Y2SiSe [P4/mmm]; TM; mean density of states in a window of roughly ±0.2 eV centred on E$_{F}$: 0.209 states/eV per atom; average Fermi velocity: 5.500 10⁵ m/s
Cs$_{2}$ScInI$_{4}$Br$_{2}$ [No. 2]; r2SCAN meta-GGA; atomic volume: 43.6 Å³ per atom